Crystal; Symmetry; System; Method; Remark; Result
fluorinated (110) surface of rutile SnO2 bearing 9.3 F atoms per nm²; -; ligand transfer F* + AlCl(CH3)2 → CH3* + AlFCl(CH3), which hands CH3 to a top Sn atom (originally bonded to 5 O and 1 F), in-plane supercell area: 1.29 nm2; HSE06-D3(BJ)//r²SCAN+rVV10; "not checked against measurements; other bonds change too; sensitive to the slab's thickness"; "ΔE (separated reactants → separated products) -1.53 eV; reaction energy before product desorption, relative to the separated reactants -1.97 eV; desorption energy of the product molecule 0.45 eV"
the gas-phase dissociative ionization e⁻ + AlMe(dmae) → Al(dmae)⁺ + CH3 + 2 e⁻; -; dmae: 2-dimethylaminoethoxo; r²SCAN-D4//ωB97X-D3(BJ); not checked against measurements; thermochemical onset at 0 K 8.45 eV
a-ZrO2 on a-Al2O3; -; "O atom (bonded to 2 Zr at 1.97 to 2.00 Å with an angle of 144°; 6.2 Å from the defect's centre; 5.1 Å into the amorphous ZrO2 from the interface) at an O vacancy (charge 0; 1.7 Å into the amorphous ZrO2 from the interface) in a stack"; HSE06 ΔSCF; "atoms' shifts narrowly missed their lab check; one small model of the interface"; O 1s core-electron binding energy shift (ΔCEBE), zeroed at the interior average of the amorphous ZrO2 film without the defect -0.36 eV
w-Al0.67Sc0.33N(0001) capacitor (Pt(111) electrodes, shorted, V = 0); -; 8 cation planes thick, ordered alloy with zigzag chains of the rarer cation, at -2% biaxial strain, fcc Pt strained to fit the film, abrupt single-domain model; TASK on r²SCAN+rVV10 geometries; not checked against measurements; internal electric field along the film normal (positive along the polarization) 2.4 MV/cm
amorphous In-Ga-Zn-O (In:Ga:Zn = 5:1:3); -; In atom (bonded to 5 O at 2.05 to 2.23 Å), pristine structure from quench run 3; HSE06 on r²SCAN geometries; "such values missed their lab check, which had only other elements; a learned potential made the glass"; ¹¹⁵In C_Q -173 MHz
amorphous GaF3 model; -; reaction Ga* + 3 F* + 3 Hhfac(g) → Ga vacancy + Ga(hfac)3(g) + 3 HF(g) at a top Ga atom (originally bonded to 5 F), in-plane supercell area: 1.39 nm2; rev-vdW-DF2//r²SCAN+rVV10; "r2SCAN+rVV10 missed its lab check on which materials etch; one site of one small amorphous model"; net reaction energy per atom removed 1.26 eV
gas-phase dissociation EtSH → CH2CH2SH + H; -; parent molecule: ethanethiol; B2GP-PLYP-D3(BJ)//ωB97X-D3(BJ); not checked against measurements; bond dissociation energy at 0 K 4.18 eV
a-Al2O3 slab with 7.2 surface OH per nm²; -; reaction RuCpEt(CO)2 → Ru(C5H5)Et(CO)* + CO (RuCpEt(CO)2 = dicarbonyl(cyclopentadienyl)(ethyl)ruthenium), 1.11 nm² periodic slab model; ωB97M-V//r²SCAN+rVV10; "not checked against measurements; one patch of a glass that a learned potential made; the slab has a lower form"; "ΔE_rxn (separated reactants → adsorbed products) 0.20 eV; reaction energy between isolated reactants and isolated products 0.50 eV; energy of the separated products relative to the separated reactants, with surface annealing 0.36 eV; desorption energy E_des of the gas-phase product 0.31 eV"
bilayer of GaSe-type Ga2SSe (Se-Ga-Ga-S from the bottom) on H-MoTe2 in AbA CbbC stacking; -; registry given bottom first, anions in caps, strained to a shared lattice constant a; HSE06-D3(BJ) on r²SCAN+rVV10 geometries; "not checked against measurements; sensitive to the layer spacing, which this method didn't relax"; energy relative to AbA BaaB stacking 21.64 meV per unit cell
a-SiO2 slab with 4.1 surface OH per nm²; -; "tricarbonyl(trimethylenemethane)ruthenium adsorbed on a full inhibitor layer of HCOOH (bound by HCOOH + OH* → CHO2* + H2O; 4.1 per nm²), supercell area 1.45 nm², p_gas = 10 Pa"; transition-state theory on HSE06-D3(BJ)//r²SCAN+rVV10; "not checked against measurements; one patch of a glass that a learned potential made; the slab has a lower form; with estimated vibrations"; log10(equilibrium coverage) of the molecularly adsorbed species at 250 °C, as a fraction of sites and with reactions neglected -8.8
CH3NC(ads) → CH3N(ads) + C(ads) on Al-terminated RuAl(100); -; -; r²SCAN+rVV10//rev-vdW-DF2; the same calculation in rev-vdW-DF2 missed its lab check; activation energy (Ea) relative to the adsorbed reactant state 1.34 eV
O(2×2)/Ru(0001) surface with hcp-site O at 1/4 ML coverage; -; "C atom (bonded to 3 H and Si; C-Si 1.89 Å) of intact adsorbed SiMe3(NEt2), surface coverage 0.99 nm⁻²"; RPBE ΔSCF on r²SCAN+rVV10 geometries; not checked against measurements; core-level C 1s binding-energy shift (relative to C bonded to 3 H and Si in gaseous SiMe3(NEt2), after adding the adsorbate-free surface's work function) -0.97 eV
gas-phase reaction ScCl2(SMe) → ScCl2 + SMe; -; -; ωB97M-V//PBE0-D3(BJ); not checked against measurements; "bond dissociation energy at 298 K (as an enthalpy) 343.4 kJ/mol; G(products) − G(reactants) at 298 K and 1 bar 298 kJ/mol; G(products) − G(reactants) at 500 K and 1 bar 265 kJ/mol; G(products) − G(reactants) at 700 K and 1 bar 232 kJ/mol"
amorphous Si2N2O with 1.7 NH2, 3.4 OH and 3.4 NH per nm²; -; etch step (*NH)2(*O)SiF + HF(g) + H2O(g) → (*NH)(*O)SiF2 + *NH2 + H2O(g) (HF breaking the Si-N back bond, with H2O as the proton's relay), at the Si that starts bonded to F at 1.59, O at 1.64, N at 1.69 and N at 1.71 Å, whose 1.71 Å bond breaks, 1.18 nm² cell; r²SCAN+rVV10; "not checked against measurements; its edge-sharing tetrahedra may be unusually reactive; one patch of a glass that a learned potential made; one site of one small amorphous model; the surface is metastable, as it has a lower form"; "ΔE_rxn with reactants and products at infinite separation -1.37 eV; energy of the adsorbed products relative to the separated reactants -1.93 eV; desorption energy E_des of the volatile product 0.56 eV"
2H-MoS2; P63/mmc; interstitial H, 2H polytype, at the measured lattice, charge +1, atom: Mo with 6 S at 2.37 to 2.42 Å, 3.4 Å from the defect; HSE06 ΔSCF on r²SCAN geometries; such values missed their lab check, which had only other elements; Mo 3d XPS chemical shift relative to the defect-free host 0.45 eV
RuO4 on the (0001) face of β-Si3N4 with surface densities of 6.0 nm⁻² F and 6.0 nm⁻² NH; -; molecularly adsorbed at 0.67 per nm²; r²SCAN+rVV10; "not checked against measurements; the gap nearly closes, so it's sensitive to the cell and method"; E_ads (negative for stable adsorption) -0.45 eV
clean CoSi2(111) surface with Si–Co–Si trilayer termination; -; "surface Si atom (bonded to 2 Co and Si, and to O of the adsorbate; 0.2 Å above the adsorbate-free surface's top heavy atom; one of 2 alike) beside reacted O2 (split into 2 × O (on Si)), surface coverage 0.91 nm⁻²"; r²SCAN on r²SCAN+rVV10 geometries; other products may be lower; "ground-state Bader charge of Si 1.11 e; Bader charge on core-ionised Si, counting the hole's positive charge 0.47 e"
a-InGaZnO4 (cooling rate 270 K/ps); -; "Zn atom (bonded to 4 O; 3.86 Å from the defect) at an O vacancy (charge 0; the missing O was bonded to 2 In and 1 Ga; nearest metals In at 1.0 Å, In at 2.2 Å, Ga at 2.9 Å, Ga at 3.4 Å and Zn at 3.7 Å)"; r²SCAN; "not checked against measurements; a learned potential made the glass; the structure isn't a minimum in HSE06; with the core hole its sign may differ"; "initial-state Zn 1s core-level shift (CLS) from the mean Zn binding energy in the defect-free film 0.39 eV; defect-induced initial-state shift in the Zn 1s binding energy of the same atom 0.12 eV"
solid Al2(C6H11O)2Cl4 (C6H11O has SMILES [O-]C1CCCCC1); -; molecular solid crystallizing in P-1, primitive cell containing 1 formula unit; r²SCAN-D4//rev-vdW-DF2; "the same calculation in rev-vdW-DF2 missed its lab check on differences between like compounds; melting and decomposition are ignored; this method overstates metal-organics' vapor pressures, on average over tenfold"; "decimal logarithm of the saturated vapour pressure in Pa at 25 °C -3.4; decimal logarithm of the saturated vapour pressure in Pa at 150 °C 2.9; decimal logarithm of the saturated vapour pressure in Pa at 200 °C 4.4; decimal logarithm of the saturated vapour pressure in Pa at 250 °C 5.7; solid–vapour equilibrium temperature at 1 Torr 403 K"
the reaction MoCl* + H* → Mo* + HCl* on Mo(321); -; -; harmonic transition-state theory on rev-vdW-DF2; "this method missed its lab check on barriers; probably too high; only an estimate, as no saddle converged"; "lg(kf/s⁻¹) at 200 °C, site-normalised, unit coverages -14.8; lg(kf/s⁻¹) at 300 °C, site-normalised, unit coverages -9.6; lg(kf/s⁻¹) at 400 °C, site-normalised, unit coverages -5.9"
CHNH_ads → HCN_ads + H_ads on aluminum-terminated Al3Ta(110); -; -; optB88-vdW//rev-vdW-DF2; not checked against measurements; energy of reaction with all species adsorbed separately 0.51 eV
W substituting for Ta in amorphous Ta40W35Si25; -; site-averaged; PBEsol on r²SCAN geometries; "not checked against measurements; a learned potential made the glass; only 2 sites gave a value; sites were chosen for an easy hop of the host's atom"; "dopant–vacancy pair binding energy, adjacent Ta vacancy, positive if attractive -0.21 eV; migration barrier into a neighboring Ta vacancy 1.02 eV; vacancy-mechanism activation energy referenced to Ta self-diffusion, ΔEm − Eb with Eb positive for attraction 0.36 eV"
protonolysis reaction SiH(CH3)3(g) + HI(g) → SiHI(CH3)2(g) + CH4(g); -; -; r²SCAN-D4//ωB97X-D3(BJ); the same calculation in ωB97M-V missed its lab check on activation energies; ΔH‡(298 K) relative to separated reactants on the singlet surface 121.5 kJ/mol
substitutional point defect Se_N in an unsupported h-BN monolayer; -; -; r²SCAN+rVV10; "depends on the cell's size; a lower bound, as the guest's own compounds aren't counted; not checked against measurements"; "zero-charge defect formation energy, boron-rich growth conditions, solid Se as reference phase 3.06 eV; zero-charge defect formation energy, nitrogen-rich growth conditions, solid Se as reference phase 5.75 eV"
H2SO4-assisted Si-O hydrolysis step in aqueous etching of SiO2 (modeled by the SiF3-OSiH3 cluster); -; 3 extra explicit H2O, [preassociated etchant] = 1 M, associative mechanism; LC-ωPBE-D3(BJ)/SMD//B3LYP-D4; "this method missed its lab check; in ωB97M-V/SMD it lies below a neighboring minimum, so is no barrier from that side"; ΔG of TS2 vs. separated reactants (H transfer, 25 °C) 29.3 kJ/mol
amorphous In-Ga-Zn-O (In:Ga:Zn = 1:1:2); -; "Ga atom (neighbours O at 1.85, 1.86, 1.87 and 1.90 Å; nearest metal Zn at 3.00 Å; 4.74 Å from the defect) at an O vacancy (charge +1; the missing O was bonded to 1 Ga and 2 Zn; nearest metals Ga at 1.8 Å, Zn at 2.0 Å, Zn at 2.4 Å, Zn at 3.5 Å and Zn at 3.7 Å)"; HSE06 on r²SCAN geometries; "a learned potential made the glass; this form is never the stable one in HSE06"; "local s spin magnetization inside the PAW sphere 0.001 electrons; α minus β p-electron population in the atom's PAW sphere 0.001 electrons; d-projected spin population within the atomic PAW sphere 0.001 electrons"
gaseous HCNH; -; name: iminomethyl radical; B2GP-PLYP-D3(BJ)//ωB97X-D3(BJ); -; "adiabatic ionization potential 7.02 eV; adiabatic EA 0.28 eV"
HMe-amd adsorbed on Ni(111); -; HMe-amd: N,N'-dimethylacetamidine; r²SCAN+rVV10//rev-vdW-DF2; the same calculation in rev-vdW-DF2 missed its lab check; "adsorption energy (negative values indicate binding) -1.88 eV; ΔE_form with CH4, NH3 and H2 gases as the energy reference 3.27 eV"
NbC; #225; cobalt on the carbon site (Co(C)); optB86b-vdW on r²SCAN geometries; not checked against measurements; defect formation energy of dissolved Co, carbon chemical potential from diamond, Co from its bulk 2.42 eV
neutral B atom interacting with a neutral Lu atom in vacuum; -; lowest potential curve found, separated-atom asymptote set to zero; scalar-relativistic LDA; not checked against measurements; "interaction energy at a separation of 1 Å 36.53 eV; interaction energy at a separation of 1.1 Å 21.52 eV; interaction energy at a separation of 1.2 Å 12.72 eV; interaction energy at a separation of 1.3 Å 7.462 eV; interaction energy at a separation of 1.4 Å 4.163 eV; interaction energy at a separation of 1.5 Å 2.012 eV"
the reaction AlH(CH3)2* + Ti(CH3)Cl3* → AlH(CH3)2Cl* + Ti(CH3)Cl2* on Al-terminated γ-TiAl(110); -; -; harmonic transition-state theory on RPBE//rev-vdW-DF2; -; "lg(kf/s⁻¹) at 200 °C, site-normalised, unit coverages 2.5; lg(kf/s⁻¹) at 300 °C, site-normalised, unit coverages 4.4; lg(kf/s⁻¹) at 400 °C, site-normalised, unit coverages 5.7"
Ag; Fm-3m; free-standing 3.08 nm thick (111) film, 13 atomic layers, 300 K, current along [10-1]; PBEsol + non-self-consistent spin-orbit coupling on rescaled r²SCAN geometries; not checked against measurements; "ballistic electrical conductance per unit width with a rigid -0.2 eV shift of the Fermi level 35.0 G₀/nm; ballistic electrical conductance per unit width with a rigid -0.1 eV shift of the Fermi level 35.5 G₀/nm; ballistic electrical conductance per unit width with a rigid +0.1 eV shift of the Fermi level 36.2 G₀/nm; ballistic electrical conductance per unit width with a rigid +0.2 eV shift of the Fermi level 36.4 G₀/nm"